Within harmonic transition-state theory on optB88-vdW//rev-vdW-DF2, the reaction (CH3)2NNH2* → CH3N(CH2)NH2* + H* on Ir(111) precovered with 1.9 hfac per nm² (1.61 nm² cell, hfac: hexafluoroacetylacetonate) (remark: the same calculation in rev-vdW-DF2 missed its lab check on clean surfaces' barriers; any barrier to entering the layer is left out; may be too fast, as any rise to the separated fragments isn't counted) is found to have a log10 of the probability of reaction per impinging gas molecule at 300 °C, provided the layer does not block it of 0.0. The etch step (*Ge)2(*GeH)Ge(OH) + H2O(g) + NH3(g) → (*Ge)(*GeH)Ge(OH)2 + *GeH + NH3(g) (H2O breaking the Ge-Ge back bond, with NH3 as the proton's relay) on Ge(100)-(2×1), with one H on each dimer atom (1.28 nm² cell) was studied in r2SCAN+rVV10, where its ΔZPE‡ (relative to the adsorbed state) equals -0.13 eV, its change in zero-point energy from the separated reactants to the transition state equals 0.03 eV, its zero-point correction ΔE_ZPE to the adsorption energy of the co-adsorbed reactant pair equals 0.16 eV and its zero-point energy correction to the reaction energy from separated reactants to separated products equals -0.01 eV. Within r2SCAN on r2SCAN+rVV10 geometries, an O atom (in C4H10AlO4; bonded to 2 O) of the adsorbed product of the step O-AlMe(OiPr)* + O3 → O-AlMe(OCMe2-OOOH)* (earlier: AlMe2(OiPr) monomer binds at O-H and loses Me as CH4) on hydroxylated α-Al2O3(0001), with 15.3 bridging OH per nm² (coverage 0.73 per nm²) (remark: the product may have lower forms) is found to have a ground-state q_Bader(O) of -0.07 e. Within harmonic transition-state theory on rev-vdW-DF2, loss of one H atom from adsorbed CH3CHCH2N(CH3)CH3 to the surface, forming CH3N(CH3)CH2CHCH2* and H*, on Al-terminated Ni2Al3(10-11) (remark: this method missed its lab check on barriers; the barrier may be too low, as DFT didn't follow the whole path) is found to have a log10(k1/s⁻¹), forward step, T = 200 °C of -1.8, a log10(k1/s⁻¹), forward step, T = 300 °C of 0.8, a log10(k1/s⁻¹), forward step, T = 400 °C of 2.6 and a log10(k_rev/s⁻¹) at 300 °C, per site at unit coverages of -1.4. the reaction (CH3)3CNH2* → CH3C(CH2)(CH3)NH2* + H* on Mo(110) precovered with 3.6 N(CH3)2 per nm² (1.12 nm² cell) was studied in RPBE//rev-vdW-DF2 (remark: the layer rearranges into a higher form than its reference, and a lower one may exist; the reactant is unbound in this method, so this means little), where its activation energy (Ea) relative to the adsorbed reactant state equals 1.11 eV. rock salt ZnO with Y on 4.17% of the cation sites and compensating vacancies on 2.08% of the cation sites (stress-free, one quasi-random Zn45Y2O48 cell) was studied in HSE06 on r2SCAN+rVV10 geometries (remark: not checked against measurements), where its valence band edge relative to the wurtzite VBM, with levels aligned at the anions equals 0.07 eV and its LUMO level relative to the wurtzite phase's LUMO, aligned at the anions equals 0.27 eV. Within DD-r2SCAN + one-dimensional multiphonon theory with HSE06 coupling, La at the Zr position in m-ZrO2 (total magnetic moment 3 μB for q = +2 and 2 μB for q = +1) (remark: the same atoms are lower as another defect; the host also self-traps holes; from an extrapolated curve; such values missed their lab check badly, and real capture can be far faster) is found to have a direct multiphonon-emission cross section for valence-band hole capture at room temperature, q = +1 of 1.2e-16 cm². Within r2SCAN on HSE06 geometries, S at the O position complexed with S at the O position in low quartz (SiO2) (charge +1, spin 1/2, about C2 symmetry, nucleus: O with 2 Si at 1.60 to 1.62 Å, 3.08 Å from the atom with the most spin, mean of 2 alike) (remark: in a test radical the isotropic part was over 25% off the all-electron value) is found to have an a_iso(¹⁷O) of 0.72 MHz and an axial component of the ¹⁷O hyperfine tensor, (A∥ − A_iso)/2 of -0.46 MHz. GaSb (F-43m) (under [111] uniaxial tensile stress) was studied in DFT (r2SCAN), where its length of the most stretched Ga–Sb bond at 12.5% tensile strain equals 2.931 Å. Within DFT (r2SCAN), an O atom (of a hydroxyl; neighbours Zn at 1.97 Å (which has 4 O), In at 2.14 Å (5 O), In at 2.55 Å (6 O); H at 0.974 Å; 0.97 Å from the defect) at interstitial H (charge +1; as a hydroxyl; nearest metals Zn at 2.3 Å, Ga at 2.6 Å, In at 2.6 Å, In at 2.7 Å and Ga at 2.9 Å) in amorphous In-Ga-Zn-O (In:Ga:Zn = 2:3:1) (remark: such values missed their lab check; a learned potential made the glass) is found to have a ¹⁷O quadrupole coupling C_Q (eQV_zz/h) of -4.35 MHz and an EFG asymmetry parameter η of 0.62. surface-hydroxylated (111)-oriented MgO with 13.1 OH/nm² in bridging positions, modified by adsorption of 1.1 HCl/nm² (0.92 nm² surface cell) was studied in r2SCAN+rVV10, where its E_vac(modified) − E_vac(unmodified), each relative to the potential deep in the slab equals 2.35 eV. Interstitial N in TaSi2 (P6222) (most stable site, N next to 2 Si and 1 Ta) was studied in DFT (r2SCAN) (remark: rough, from a coarse k-mesh), where its defect relaxation volume equals 10.2 Å³. Within ωB97X-D3(BJ), the protolytic elimination of HCl from SiCl3OCH3 + CH3OH to form SiCl2(OCH3)2 in the gas phase is found to have an entropy of the singlet transition state relative to the separated reactants at 298 K and 1 bar of -178.6 J/(mol K) and a ΔE_ZPE (singlet TS minus separated reactants) of 3.1 kJ/mol. A surface Hf atom (bonded to 6 O, and to O of the adsorbate; 1.6 Å below the adsorbate-free surface's top heavy atom) beside reacted H2O (split into OH (on Hf) and H (on N)) on aminated monoclinic HfO2(001) slab with 3.8 NH2 and 3.8 OH per nm², both in bridge sites (surface coverage 0.95 nm⁻²) was studied in PBEsol ΔSCF on r2SCAN+rVV10 geometries (remark: its lab check passed, but had no case like this; the surface is metastable, as it has a lower form; other products may be lower; less sure for a transition metal in a compound), where its XPS chemical shift of Hf 4f7/2 from the substrate component equals 0.13 eV. Within DD-RSH-CAM, the P interstitial in ScAl7N8 (Cm) (ordered alloy) (remark: a lower state may be missing; the guest may have taken a host atom's site; this method missed its lab check) is found to have a highest stable defect charge state of 5 e. the gas-phase oxidative addition RhCp + HF → RhHCpF was studied in ωB97M-V//ωB97X-D3(BJ) (remark: this method missed its lab check on activation energies), where its activation enthalpy at 298 K relative to the separated reactants on the triplet surface equals 50.6 kJ/mol. Within LAK on r2SCAN geometries, an O atom (bonded to 3 In; 2.58 Å from the defect) at an O vacancy with one H 4.0 Å away (charge -1; as H on metal; the missing O was bonded to 1 In, 1 Ga and 1 Zn; the metals nearest to the vacant site are Ga at 1.4 Å, In at 1.7 Å, Zn at 2.2 Å, Zn at 3.3 Å and In at 3.5 Å) in amorphous InGaZnO4 (remark: such values missed their lab check; a learned potential made the glass; metals trap two of the electrons, and in HSE06 such forms are almost never as stable as charge +1) is found to have a ¹⁷O quadrupole coupling C_Q (eQV_zz/h) of 4.89 MHz. Within harmonic transition-state theory on rev-vdW-DF2, CH2CCHCCH2(ads) → CH2CCHCCH(ads) + H(ads) on NiSi(010) (Ni/Si termination, b < a < c) (remark: this method missed its lab check on barriers; the barrier may be too low, as DFT didn't follow the whole path) is found to have a log10(k1/s⁻¹), forward step, T = 200 °C of 1.0, a log10(k1/s⁻¹), forward step, T = 300 °C of 3.1, a log10(k1/s⁻¹), forward step, T = 400 °C of 4.6 and a log10(k_rev/s⁻¹) at 300 °C, per site at unit coverages of 3.5. Within LAK on r2SCAN geometries, Se-doped SiGe (F-43m, 6.25% of Si sites substituted, 1.5×10²¹ cm⁻³) (ordered alloy, periodic neutral dopants on -43m-symmetry sites, pristine r2SCAN cell, no SOC) (remark: not checked against measurements; its carriers are neither clearly free nor bound) is found to have a theoretical ⟨E⟩ − Ev of the impurity band in the bandgap of 1.06 eV, a theoretical lower edge of the impurity band (IB) in the bandgap relative to EV of 0.56 eV, a theoretical E_top − E_VBM for the impurity band in the gap of 1.25 eV, an electron filling of the in-gap dopant band of 99 %, a degree of localisation on Se of the impurity band in the gap of 13 % and a percentage of the dopant-induced band in the gap residing on the atoms next to selenium of 45 %. Within hybrid DFT (HSE06), Mo at the Al position in Ga3AlP4 (P-43m) (ordered alloy) (remark: less sure for a partly filled d or f shell) is found to have a charge-state transition level (0/+1) referenced to the VBM of 1.04 eV, a charge-state transition level (0/+1) under the CBM of 1.25 eV, a charge-state transition level (-1/0) referenced to the VBM of 1.59 eV and a charge-state transition level (-1/0) under the CBM of 0.70 eV. Within r2SCAN+rVV10, Rh at the Al position in Al4Sb3As (P-43m) (ordered alloy) (remark: the spin is unsure; a lower state may be missing) is found to have a number of unpaired electrons in the +1 charge state of 1 and a Rh local moment for q = +1 (PAW sphere) of 0.37 μB. the aqueous cleavage of the Si-Si bond of Si(OH)3-SiH2CH3 (a cluster model of carbon-doped silicon) by HF2⁻ (3 further explicit waters, etchant at 1 mol/L, an alternative to the lowest path found, associative path) was studied in LC-ωPBE-D3(BJ)/SMD//B3LYP-D4 (remark: this method missed its lab check), where its free energy of activation ΔG_act (25 °C, max. rise from reactants or any prior minimum) equals 107.6 kJ/mol. Within r2SCAN+rVV10, adsorbed NH2 on clean TiC(100) (intact molecule, surface coverage 0.82 nm^-2) is found to have a surface distortion energy of 0.40 eV, an adsorbate preparation energy of 0.02 eV, an interaction energy (E_int) of the distorted fragments, adsorbate and surface of -2.70 eV, a dispersion component of the adsorption energy from the nonlocal correlation functional of -0.15 eV, a zero-point energy change upon adsorption (ΔZPE) of 0.22 eV and a highest-frequency harmonic mode of the adsorbate of 3432 1/cm. Within rev-vdW-DF2, Si3H8 adsorbed on an IrSi(011) slab (axes b < a < c), Si-terminated and precovered with 8.9 Cl per nm² (surface cell area 1.57 nm²) (remark: this method missed its lab check on clean surfaces) is found to have an energy of adsorption (negative = exothermic) of -0.39 eV.